With DFT-HSE06, we obtain for the point defect I_Se in ordered GeSe0.25S0.75 [P-1] (alloy with an ordered atomic arrangement) a dNN(I–Ge) at q = +1 of 2.80 Å, a distance of the I atom from the lattice site, charge +1 of 0.05 Å, a dNN(I–Ge) at q = -1 of 2.74 Å and a distance of the I atom from the lattice site, charge -1 of 0.09 Å.